Relaxed structures from a DFT study of As on O's site at the threading screw (c-type) dislocation in ZnO (P63mc)

They can include metastable forms and reference structures, such as a clean host or a free molecule. Learned potentials proposed many of the starting structures, and made any amorphous part.

The defect in the dipole's cell (AsO335Zn336, charge +1), relaxed in r2SCAN:
672
Lattice="17.7143 -19.567 2.6031 20.9673 19.567 -2.603 0 0 10.4225" pbc="T T T"
O 27.657 12.14 -1.489
O 18.055 12.106 -1.363
O 24.455 12.144 -1.29
O 16.443 14.894 -1.304
O 21.246 12.128 -1.246
O 19.629 14.955 -1.108
O 22.849 14.958 -1.078
Zn 14.763 10.219 -1.037
Zn 27.704 10.26 -0.916
Zn 16.4 7.471 -0.849
Zn 26.079 7.462 -0.791
Zn 18.014 10.229 -0.774
Zn 16.391 12.986 -0.817
O 21.213 17.765 -0.797
Zn 19.617 7.433 -0.672
Zn 22.851 7.451 -0.653
Zn 21.237 10.244 -0.668
Zn 24.468 10.26 -0.716
Zn 26.099 13.056 -0.698
Zn 17.992 4.648 -0.59
Zn 24.471 4.66 -0.571
Zn 19.623 13.045 -0.613
Zn 22.857 13.051 -0.578
Zn 21.231 4.652 -0.5
Zn 17.985 15.83 -0.471
Zn 21.236 15.838 -0.365
O 35.611 1.863 -0.225
O 5.122 4.651 -0.101
Zn 1.869 0.905 0.119
Zn 5.113 0.897 0.108
O 8.302 4.78 0.093
Zn 14.585 -0.882 0.171
Zn 8.314 0.853 0.195
Zn 37.295 0.899 0.182
O 32.33 1.96 0.215
O 9.768 2.135 0.174
O 34.064 4.691 0.238
O 28.997 -2.157 0.339
Zn 33.996 0.873 0.337
O 9.993 7.467 0.432
Zn 16.341 -3.658 0.505
Zn 30.712 -1.106 0.517
Zn 6.726 3.668 0.509
Zn 26.008 -3.654 0.581
O 11.647 4.652 0.607
O 11.598 10.283 0.597
O 30.831 4.726 0.698
O 30.977 -4.703 0.791
Zn 13.129 -3.576 0.85
Zn 11.539 1.55 0.75
O 13.213 7.474 0.798
Zn 9.827 3.926 0.932
Zn 8.28 6.58 0.866
O 29.242 7.493 0.907
O 14.807 10.281 0.944
Zn 27.581 -6.633 0.997
Zn 29.183 -4.01 0.995
Zn 32.521 3.754 1.001
O 8.286 -4.599 1.091
O 13.446 1.999 1.073
O 29.148 1.99 1.128
O 14.834 4.7 1.135
O 16.425 7.47 1.129
O 27.633 10.27 1.063
Zn 11.571 -6.485 1.24
O 9.963 -1.702 1.205
O 27.582 4.719 1.151
Zn 11.539 6.525 1.227
O 26.008 7.484 1.185
O 18.03 10.259 1.201
O 16.433 13.06 1.158
O 32.502 -1.911 1.341
Zn 30.852 1.054 1.292
Zn 30.926 6.576 1.348
O 19.615 7.43 1.305
O 22.818 7.454 1.325
O 21.225 10.268 1.31
O 24.424 10.292 1.262
O 26.045 13.106 1.283
Zn 9.957 -9.306 1.38
Zn 30.868 -6.575 1.405
O 5.107 -4.603 1.414
O 17.992 4.609 1.389
O 24.414 4.646 1.409
Zn 13.138 9.337 1.406
O 19.634 13.088 1.365
O 22.834 13.094 1.399
Zn 9.98 -3.678 1.508
O 21.209 4.617 1.479
Zn 29.309 9.356 1.538
O 18.041 15.901 1.509
Zn 8.357 -6.496 1.614
O 6.716 -1.799 1.586
O 16.352 1.771 1.65
O 26.014 1.872 1.58
Zn 29.295 3.873 1.577
Zn 14.745 12.14 1.573
O 21.239 15.895 1.612
O 19.586 1.806 1.723
O 22.821 1.814 1.721
Zn 13.148 3.828 1.655
Zn 14.754 6.585 1.659
Zn 27.679 6.598 1.705
Zn 16.37 9.343 1.719
Zn 32.466 -3.792 1.79
O 3.496 -1.801 1.758
O 35.665 -1.79 1.772
Zn 26.062 9.347 1.802
Zn 27.675 12.105 1.753
Zn 17.975 6.514 1.9
Zn 24.45 6.542 1.936
Zn 19.612 9.306 1.899
Zn 22.843 9.328 1.929
Zn 18.01 12.104 1.87
Zn 24.464 12.136 1.945
Zn 16.405 14.875 1.887
Zn 6.768 -3.729 2.011
O 21.168 -0.98 2.045
O 27.395 -0.84 2.032
Zn 16.335 3.721 1.986
Zn 26.072 3.789 2.018
Zn 21.219 6.519 1.998
Zn 21.234 12.115 1.987
O 17.913 -0.992 2.063
O 24.385 -0.976 2.064
O 1.862 0.984 2.101
O 5.131 0.992 2.095
Zn 19.624 14.902 2.127
Zn 3.516 -3.726 2.189
O 14.556 -1.045 2.203
O 8.358 1.024 2.195
O 37.272 0.986 2.164
Zn 27.701 1.08 2.173
Zn 19.583 3.731 2.16
Zn 22.832 3.737 2.163
Zn 22.855 14.912 2.155
O 19.569 -3.756 2.347
Zn 8.268 -0.914 2.279
Zn 11.065 -0.627 2.26
Zn 14.633 0.96 2.276
O 33.958 0.996 2.341
O 22.819 -3.757 2.369
Zn 33.955 -0.997 2.408
Zn 17.959 0.947 2.436
Zn 24.46 0.969 2.411
Zn 21.251 17.691 2.429
O 19.581 -14.918 2.451
O 21.2 -6.534 2.546
O 16.322 -3.75 2.483
Zn 29.007 -1.756 2.517
Zn 37.299 -0.954 2.535
Zn 1.883 -0.947 2.512
Zn 5.128 -0.95 2.452
Zn 21.205 0.951 2.456
O 6.75 3.761 2.499
O 16.317 -14.922 2.558
O 17.961 -12.135 2.637
O 21.206 -12.123 2.605
O 19.584 -9.33 2.635
O 17.964 -6.531 2.597
O 26.066 -3.709 2.567
O 24.423 -12.081 2.728
O 22.817 -9.308 2.674
O 24.452 -6.527 2.659
O 11.549 1.136 2.697
O 14.73 -12.105 2.821
O 16.355 -9.337 2.75
O 14.731 -6.564 2.805
O 13.081 -3.788 2.837
Zn 16.283 -1.804 2.835
Zn 19.544 -1.833 2.777
Zn 22.771 -1.831 2.791
Zn 3.497 1.826 2.821
O 8.348 6.573 2.842
O 26.072 -9.33 2.876
Zn 25.952 -1.769 2.94
Zn 6.72 1.829 2.921
O 9.951 3.858 2.883
Zn 17.972 -15.885 3.037
Zn 21.204 -15.889 3.006
O 13.117 -9.303 3.015
O 27.681 -6.53 2.97
Zn 21.183 -4.63 3.046
O 29.273 -3.682 3.002
Zn 35.669 1.79 2.979
O 32.425 3.745 2.991
O 9.991 9.326 3.035
O 11.498 -12.082 3.134
Zn 17.965 -4.625 3.105
Zn 24.405 -4.622 3.142
Zn 5.095 4.627 3.119
Zn 14.742 -15.902 3.215
Zn 19.593 -13.087 3.191
Zn 22.806 -13.088 3.237
Zn 19.587 -7.449 3.219
O 11.5 -6.494 3.22
Zn 9.821 1.926 3.224
O 11.602 6.502 3.209
Zn 16.37 -13.088 3.298
Zn 17.99 -10.279 3.3
Zn 21.197 -10.266 3.265
Zn 16.392 -7.459 3.342
Zn 22.797 -7.431 3.254
Zn 14.775 -4.666 3.306
O 30.855 6.531 3.329
Zn 24.393 -10.237 3.391
O 9.894 -9.289 3.358
Zn 25.997 -7.455 3.45
O 30.919 -6.436 3.39
Zn 27.596 -4.622 3.425
Zn 13.194 -1.927 3.401
Zn 32.577 1.864 3.448
Zn 34.138 4.646 3.445
Zn 8.253 4.683 3.399
O 13.208 9.3 3.387
Zn 14.777 -10.249 3.489
O 9.775 -3.823 3.477
O 30.717 1.013 3.477
O 29.253 9.331 3.517
Zn 13.167 -13.039 3.557
Zn 13.174 -7.435 3.642
O 8.258 -6.53 3.594
O 13.145 3.59 3.623
O 29.2 3.805 3.572
O 14.791 6.461 3.633
Zn 9.925 7.445 3.648
O 14.852 12.097 3.555
Zn 27.643 -10.236 3.659
O 27.627 6.554 3.685
O 16.422 9.28 3.696
O 27.64 12.123 3.73
Zn 11.566 -10.228 3.797
Zn 29.248 -7.416 3.798
Zn 11.551 -4.609 3.813
O 32.577 -3.658 3.793
O 26.033 9.333 3.779
Zn 11.54 10.249 3.829
O 18.054 12.095 3.845
Zn 11.479 4.642 3.861
Zn 30.934 4.672 3.935
O 18.01 6.459 3.878
O 24.434 6.487 3.916
O 19.638 9.28 3.876
O 22.841 9.307 3.907
O 24.452 12.151 3.922
O 16.466 14.91 3.861
Zn 9.959 -7.433 4.011
Zn 30.818 -4.549 3.969
O 6.689 -3.634 4
O 11.353 -1.36 3.971
As 30.65 -0.757 3.95
O 16.378 3.645 3.964
O 26.044 3.674 4.005
O 21.23 6.474 3.975
Zn 13.125 7.437 4.046
O 21.247 12.122 3.966
O 19.602 3.67 4.137
O 22.828 3.668 4.142
Zn 29.312 7.471 4.136
O 19.64 14.94 4.108
O 22.858 14.958 4.134
O 3.478 -3.664 4.168
O 27.602 0.837 4.187
Zn 14.765 10.221 4.175
Zn 9.565 -2.129 4.348
O 8.187 -0.78 4.258
O 14.621 0.84 4.275
Zn 12.782 1.728 4.337
Zn 29.085 2.054 4.316
Zn 14.695 4.608 4.328
Zn 27.692 10.247 4.307
Zn 8.284 -4.747 4.376
O 5.073 -0.867 4.43
O 34.225 -0.806 4.435
O 17.947 0.888 4.412
O 21.206 0.886 4.436
O 24.442 0.871 4.397
Zn 27.654 4.742 4.404
Zn 16.359 7.42 4.357
Zn 26.054 7.483 4.428
Zn 17.998 10.214 4.429
Zn 16.404 13.01 4.385
O 21.252 17.759 4.411
O 1.879 -0.878 4.49
O 37.366 -0.867 4.512
Zn 19.597 7.424 4.536
Zn 21.226 10.238 4.544
Zn 24.455 10.27 4.498
Zn 26.094 13.067 4.516
Zn 5.118 -4.641 4.641
Zn 17.948 4.63 4.623
Zn 24.45 4.66 4.645
Zn 22.836 7.45 4.56
Zn 19.622 13.031 4.6
Zn 22.853 13.052 4.636
Zn 32.653 -1.897 4.694
Zn 21.211 4.646 4.709
Zn 17.999 15.813 4.746
O 16.356 -1.875 4.822
O 19.606 -1.877 4.758
O 22.888 -1.879 4.772
O 3.518 1.878 4.802
Zn 16.251 1.853 4.781
Zn 26.063 1.883 4.84
Zn 21.244 15.834 4.843
Zn 6.69 -1.86 4.911
O 26.267 -1.837 4.915
O 6.82 1.868 4.905
Zn 19.568 1.868 4.944
Zn 22.829 1.868 4.948
O 17.953 -15.817 5.016
O 21.208 -15.817 4.985
O 21.223 -4.651 5.027
Zn 3.493 -1.873 4.997
Zn 35.765 -1.89 4.971
O 35.652 1.887 4.969
O 17.966 -4.652 5.085
O 24.5 -4.639 5.126
O 5.149 4.64 5.101
O 14.696 -15.836 5.196
O 19.59 -13.04 5.169
O 22.826 -13.034 5.216
O 21.211 -10.239 5.244
O 19.591 -7.447 5.198
O 22.837 -7.431 5.233
O 10.15 1.887 5.154
O 16.338 -13.045 5.277
O 17.979 -10.264 5.278
O 16.378 -7.49 5.32
O 14.793 -4.769 5.285
Zn 17.986 -0.89 5.286
Zn 21.233 -0.903 5.273
Zn 24.507 -0.887 5.293
Zn 1.888 0.91 5.331
Zn 5.152 0.901 5.324
O 24.435 -10.237 5.366
O 26.047 -7.482 5.425
O 27.712 -4.713 5.419
O 13.331 -2.122 5.374
Zn 14.786 -0.843 5.39
Zn 27.863 -0.759 5.39
Zn 8.496 0.892 5.402
Zn 37.32 0.904 5.391
O 32.432 1.956 5.429
O 8.409 4.652 5.367
O 34.076 4.698 5.426
Zn 17.959 -17.74 5.456
O 13.106 -13.031 5.536
O 14.727 -10.244 5.468
O 13.104 -7.448 5.625
Zn 19.597 -3.677 5.58
Zn 22.831 -3.681 5.596
O 29.95 -0.555 5.624
Zn 34.099 0.859 5.572
O 10.004 7.443 5.626
Zn 19.589 -14.943 5.683
Zn 16.367 -3.659 5.696
Zn 6.744 3.664 5.739
Zn 16.36 -14.95 5.784
Zn 21.197 -12.121 5.837
O 11.5 -10.243 5.777
O 29.338 -7.437 5.784
Zn 17.989 -6.481 5.825
Zn 21.198 -6.479 5.78
O 11.45 -4.632 5.81
Zn 26.068 -3.645 5.756
O 11.636 4.646 5.832
O 11.596 10.243 5.806
Zn 17.986 -12.141 5.869
Zn 19.592 -9.303 5.867
Zn 22.798 -9.287 5.91
Zn 24.416 -6.47 5.896
O 30.817 4.667 5.923
Zn 24.388 -12.11 5.975
Zn 16.397 -9.336 5.988
O 9.884 -7.446 5.993
O 30.993 -4.629 5.984
Zn 11.562 -1.53 5.96
O 13.203 7.441 6.021
Zn 14.779 -12.121 6.052
Zn 26.014 -9.343 6.106
Zn 14.815 -6.57 6.06
Zn 13.271 -3.915 6.129
Zn 9.96 3.589 6.075
Zn 8.331 6.49 6.06
O 29.242 7.488 6.117
Zn 13.172 -9.313 6.248
Zn 27.596 -6.595 6.169
Zn 32.568 3.791 6.242
O 14.813 10.24 6.151
O 9.654 -1.98 6.291
Zn 30.791 1.472 6.27
O 28.972 2.05 6.3
O 14.815 4.613 6.3
O 16.414 7.43 6.333
O 27.652 10.302 6.285
Zn 11.572 -12.109 6.375
Zn 11.56 -6.509 6.424
O 8.267 -4.678 6.35
Zn 29.202 -4.194 6.429
O 13.141 1.721 6.405
O 27.574 4.733 6.379
O 26.012 7.497 6.404
O 18.041 10.218 6.405
O 16.468 12.981 6.359
Zn 11.524 6.492 6.465
Zn 30.918 6.548 6.55
O 19.625 7.418 6.514
O 22.831 7.446 6.538
O 21.235 10.263 6.522
O 24.433 10.299 6.475
O 26.063 13.12 6.495
Zn 9.961 -9.313 6.592
Zn 30.909 -6.559 6.602
O 5.109 -4.593 6.62
O 17.997 4.61 6.605
O 24.436 4.618 6.623
Zn 13.141 9.308 6.616
O 19.645 13.08 6.579
O 22.847 13.099 6.613
O 32.656 -1.799 6.674
Zn 13.12 3.694 6.717
O 21.224 4.609 6.689
O 18.05 15.897 6.732
O 16.384 1.811 6.777
O 26.069 1.764 6.828
Zn 14.745 6.505 6.833
Zn 29.316 9.355 6.75
Zn 14.766 12.093 6.793
O 21.254 15.898 6.821
Zn 8.346 -6.567 6.865
Zn 9.954 -3.81 6.867
O 6.749 -1.754 6.883
O 19.601 1.806 6.925
O 22.843 1.797 6.93
Zn 29.258 3.897 6.888
Zn 27.676 6.612 6.938
Zn 16.375 9.303 6.921
Zn 32.516 -3.758 6.973
O 3.514 -1.795 6.979
O 35.766 -1.815 6.962
Zn 26.078 9.367 7.016
Zn 17.98 6.514 7.109
Zn 24.464 6.524 7.145
Zn 19.629 9.29 7.111
Zn 22.856 9.323 7.138
Zn 18.045 12.052 7.083
Zn 16.496 14.76 7.148
Zn 6.768 -3.707 7.212
Zn 16.338 3.74 7.207
Zn 26.087 3.722 7.21
Zn 21.231 6.511 7.208
Zn 21.251 12.112 7.199
Zn 24.484 12.147 7.155
O 17.961 -0.983 7.272
O 21.222 -0.985 7.253
O 24.488 -1.008 7.264
O 1.883 0.988 7.315
O 5.162 1.005 7.308
Zn 19.647 14.899 7.335
O 17.96 -17.682 7.438
Zn 3.522 -3.722 7.408
O 27.846 -1.131 7.406
O 14.741 -1.007 7.389
Zn 31.182 -0.79 7.411
O 37.292 0.989 7.379
O 8.527 1.06 7.435
Zn 19.593 3.73 7.363
Zn 22.843 3.724 7.375
Zn 22.876 14.92 7.365
Zn 8.473 -0.949 7.505
Zn 12.027 0.657 7.462
Zn 14.83 0.93 7.475
Zn 27.739 0.932 7.462
O 19.591 -3.753 7.559
O 22.839 -3.766 7.574
Zn 24.46 0.94 7.642
Zn 17.973 0.957 7.631
O 34.025 1.016 7.56
Zn 21.26 17.691 7.646
O 19.596 -14.917 7.663
O 16.343 -3.752 7.686
O 26.09 -3.809 7.731
Zn 1.907 -0.941 7.733
Zn 5.145 -0.935 7.68
Zn 34.2 -0.937 7.691
Zn 21.214 0.948 7.664
O 6.764 3.76 7.718
O 16.332 -14.911 7.766
O 17.969 -12.133 7.848
O 21.219 -12.132 7.816
O 19.59 -9.334 7.846
O 17.971 -6.537 7.805
O 21.209 -6.539 7.758
Zn 37.366 -0.948 7.753
O 24.459 -12.138 7.949
O 22.829 -9.332 7.887
O 24.452 -6.548 7.873
O 11.554 -1.106 7.9
O 14.732 -12.102 8.03
O 16.358 -9.338 7.965
O 14.749 -6.559 8.036
Zn 26.079 -1.853 8.031
Zn 19.591 -1.828 7.989
Zn 22.834 -1.838 7.991
Zn 3.522 1.835 8.026
O 8.359 6.574 8.034
O 26.067 -9.37 8.08
O 27.668 -6.616 8.141
O 13.146 -3.84 8.08
Zn 16.375 -1.821 8.108
Zn 6.798 1.813 8.07
O 10.009 3.806 8.062
Zn 17.983 -15.878 8.247
Zn 21.22 -15.886 8.215
O 13.113 -9.305 8.226
O 30.83 1.017 8.167
Zn 35.708 1.829 8.212
O 32.469 3.762 8.207
O 9.979 9.312 8.248
Zn 17.989 -4.631 8.306
Zn 21.201 -4.633 8.259
O 29.259 -3.954 8.308
Zn 5.111 4.618 8.342
Zn 14.76 -15.887 8.421
Zn 19.6 -13.087 8.403
O 11.492 -12.094 8.354
Zn 19.595 -7.452 8.431
O 11.498 -6.481 8.406
Zn 24.41 -4.639 8.366
Zn 13.277 -1.91 8.416
O 11.597 6.509 8.445
Zn 16.375 -13.08 8.51
Zn 22.815 -13.102 8.453
Zn 17.995 -10.279 8.515
Zn 21.201 -10.275 8.477
Zn 22.8 -7.452 8.466
Zn 8.312 4.672 8.536
O 30.853 6.509 8.527
Zn 24.4 -10.285 8.6
O 9.896 -9.274 8.572
Zn 16.408 -7.466 8.568
O 30.934 -6.533 8.577
Zn 14.841 -4.673 8.593
Zn 32.537 1.847 8.646
Zn 9.893 1.941 8.622
O 13.205 9.307 8.597
Zn 14.776 -10.247 8.703
Zn 25.983 -7.505 8.665
Zn 27.491 -4.762 8.729
Zn 29.084 -2.054 8.69
O 13.322 3.843 8.687
Zn 34.161 4.657 8.684
O 29.257 9.319 8.727
Zn 13.175 -13.035 8.773
Zn 13.172 -7.432 8.843
O 8.311 -6.44 8.839
O 9.958 -3.567 8.835
O 29.253 3.657 8.849
O 14.841 6.549 8.813
O 14.833 12.093 8.777
Zn 27.639 -10.27 8.87
O 32.684 -3.903 8.925
O 27.651 6.503 8.911
Zn 9.918 7.437 8.871
O 16.437 9.315 8.901
Zn 11.562 -10.232 9.012
Zn 29.244 -7.456 9.009
Zn 11.543 4.619 9.033
O 26.048 9.321 8.991
Zn 11.53 10.231 9.037
Zn 11.621 -4.626 9.064
O 30.973 -1.686 9.067
Zn 30.948 4.645 9.144
O 18.026 6.474 9.09
O 24.445 6.487 9.122
O 19.646 9.287 9.089
O 22.847 9.308 9.116
Zn 9.977 -7.42 9.244
Zn 30.91 -4.669 9.225
O 6.726 -3.629 9.189
O 11.741 1.386 9.177
O 16.412 3.649 9.197
O 26.049 3.67 9.188
O 21.241 6.478 9.185
Zn 13.139 7.443 9.238
O 19.627 3.672 9.343
O 3.506 -3.663 9.385
O 27.674 0.831 9.433
O 22.842 3.671 9.352
Zn 29.321 7.457 9.352
Zn 8.413 -4.591 9.542
O 8.488 -0.827 9.503
O 14.907 0.795 9.456
Zn 29.428 1.789 9.517
Zn 6.751 -7.41 9.562
Zn 10.338 -1.712 9.561
O 18.026 0.877 9.61
O 21.231 0.885 9.642
O 24.456 0.871 9.617
Zn 13.532 2.145 9.552
Zn 27.706 4.658 9.6
Zn 14.819 4.759 9.583
O 1.901 -0.888 9.71
O 5.158 -0.879 9.656
O 37.354 -0.88 9.732
O 34.165 -0.846 9.673
Zn 32.77 -2.182 9.801
Zn 5.164 -4.623 9.854
O 19.548 -1.881 9.969
O 22.794 -1.895 9.968
O 25.991 -1.939 10.005
Zn 6.859 -1.841 10.012
O 3.491 1.878 10.008
Zn 26.094 1.897 10.024
O 16.259 -1.862 10.091
O 6.741 1.884 10.059
Zn 16.412 1.871 10.1
O 17.963 -15.81 10.227
O 21.218 -15.809 10.194
O 21.189 -4.658 10.238
Zn 3.545 -1.865 10.2
Zn 35.756 -1.892 10.219
Zn 19.616 1.878 10.165
Zn 22.846 1.875 10.164
O 24.447 -4.665 10.346
O 17.928 -4.647 10.288
O 12.928 -1.876 10.346
O 14.715 -15.812 10.403
O 19.586 -13.033 10.381
O 22.824 -13.043 10.43
O 19.57 -7.444 10.41
O 22.816 -7.444 10.443
O 16.341 -13.032 10.489
O 17.961 -10.245 10.492
O 21.199 -10.242 10.455
O 16.333 -7.445 10.543
Zn 17.926 -0.892 10.502
Zn 21.173 -0.902 10.485
Zn 24.392 -0.899 10.504
Zn 27.503 -0.821 10.503
O 24.423 -10.251 10.574
O 26.028 -7.513 10.64
O 14.676 -4.646 10.562
Zn 17.98 -17.731 10.665
O 13.113 -13.024 10.749
O 14.721 -10.233 10.68
O 27.585 -4.809 10.682
O 13.086 -7.441 10.822
Zn 19.567 -3.68 10.79
Zn 22.797 -3.685 10.809
Zn 19.6 -14.936 10.894
Zn 16.377 -14.933 11
Zn 21.198 -12.123 11.049
O 11.496 -10.243 10.988
O 29.314 -7.465 10.995
Zn 17.972 -6.474 11.042
Zn 21.185 -6.485 10.99
O 11.456 -4.635 11.036
Zn 17.986 -12.125 11.081
Zn 19.585 -9.301 11.08
Zn 22.792 -9.298 11.119
Zn 24.405 -6.492 11.099
Zn 24.396 -12.127 11.174
Zn 16.379 -9.302 11.197
O 9.893 -7.434 11.218
Zn 14.781 -12.108 11.266
Zn 26.002 -9.364 11.32
Zn 14.757 -6.486 11.254
Zn 13.165 -9.299 11.458
Zn 11.564 -12.114 11.578
O 17.939 -17.69 12.647
